First-principles data

amorphous phase of InGaZnO4 (270 K/ps quench), O atom (bonded to 1 In and 2 Zn at 1.87 to 2.05 Å), non-defective cell, melt-quench realization 6
functional: r2SCAN with semicore states
remark: such values missed their lab check; a learned potential made the glass
quadrupole coupling C_Q of ¹⁷O: 3.84 MHz